{"formula": "Zn4SnGeSi2N8", "sg": "P1", "xc": "DFT (PBEsol)", "mean electron mass [m_e]": 0.23}
{"formula": "Au8O3S", "sg": "P-42m", "case": "+1.6% biaxial strain in the (001) plane, other dimensions held", "xc": "PW91", "mean electron mass [m_e]": 0.59}
{"formula": "NaCuH2S2", "sg": "Pccm", "case": "-1% biaxial strain in the (010) plane", "xc": "DFT (r2SCAN)", "mean electron mass [m_e]": 0.43}
{"formula": "gallium(II) telluride", "case": "free-standing 2D crystal, +1.5% biaxial strain in its plane", "xc": "WC", "remark": "doubtful", "mean electron mass [m_e]": 0.11}